Calculations on Zr₃TiN₄ [Pm3̄m] with r2SCAN yield a shear modulus μ of 166 GPa and a tensile modulus of 410 GPa.

With r2SCAN, we obtain for TaAlGe [Fdd2] a shear modulus μ of 101 GPa and a tensile modulus of 249 GPa.

Calculations on Sc₃₅AlSb₁₈P₁₈ [P3m1] with r2SCAN yield a shear modulus μ of 50 GPa and a tensile modulus of 125 GPa.

With r2SCAN, we obtain for HfSe [P4/nmm] a shear modulus μ of 38 GPa and a tensile modulus of 94 GPa.

With r2SCAN, we obtain for Y2SiO4(CO3) [P-1] a shear modulus μ of 65 GPa and a tensile modulus of 169 GPa.

With r²SCAN+rVV10, we obtain for Co(C₅H₃ON₄)(N₃)·H₂O [P2₁/c] a shear modulus μ of 12 GPa and a tensile modulus of 31 GPa.

With r2SCAN, we obtain for MnCo₃Ga₂ [P4/nmm] a shear modulus μ of 97 GPa and a tensile modulus of 248 GPa.

Calculations on CoTh₃Te₂ [C2/m] with r2SCAN yield a shear modulus μ of 32 GPa and a tensile modulus of 82 GPa.

Calculations on Co₂₄Ni₅ [I4̄3m] with r2SCAN yield a shear modulus μ of 61 GPa and a tensile modulus of 166 GPa.

Calculations on Zr₃C₂N [P3̄m1] with LDA yield a shear modulus μ of 190 GPa and a tensile modulus of 457 GPa.

Calculations on Tb₃NbO₇ [Cmcm] with r2SCAN yield a shear modulus μ of 91 GPa and a tensile modulus of 229 GPa.

With r2SCAN, we obtain for Zr₃Ru₄In [R3̄m] a shear modulus μ of 89 GPa and a tensile modulus of 232 GPa.

With r2SCAN, we obtain for Mg₃WO₆ [P2₁/c] a shear modulus μ of 89 GPa and a tensile modulus of 225 GPa.

Calculations on PbB₄O₇ (lead tetraborate) [Pmn2₁] with r2SCAN yield a shear modulus μ of 128 GPa and a tensile modulus of 303 GPa.

Calculations on Ta2S3 [P21/m] with r2SCAN yield a shear modulus μ of 53 GPa and a tensile modulus of 134 GPa.

Calculations on Nb₂Au₃ [I4/mmm] with r2SCAN yield a shear modulus μ of 56 GPa and a tensile modulus of 151 GPa.

Calculations on PbTe₂ [I4/mcm] with PBEsol yield a shear modulus μ of 17 GPa and a tensile modulus of 45 GPa.

Calculations on Ho₄SiTe₃ [Cmmm] with r²SCAN+rVV10 yield a shear modulus μ of 42 GPa and a tensile modulus of 105 GPa.

With r2SCAN, we obtain for Sc₃Ga₅O₁₂ [Ia3̄d] a shear modulus μ of 86 GPa and a tensile modulus of 223 GPa.

With r2SCAN, we obtain for LaMo2O6 [P-31m] a shear modulus μ of 36 GPa and a tensile modulus of 99 GPa.

Calculations on SiAs₄Se₈ [F4̄3m] with r²SCAN+rVV10 yield a shear modulus μ of 8 GPa and a tensile modulus of 23 GPa.

Calculations on CuSn2Sb3 [I-4m2] with r²SCAN+rVV10 yield a shear modulus μ of 20 GPa and a tensile modulus of 53 GPa.

Calculations on ε-NiIn [P6/mmm] with r2SCAN yield a shear modulus μ of 59 GPa and a tensile modulus of 151 GPa.

Calculations on CoSn₂ (cobalt distannide) [I4/mcm] with PBEsol yield a shear modulus μ of 64 GPa and a tensile modulus of 162 GPa.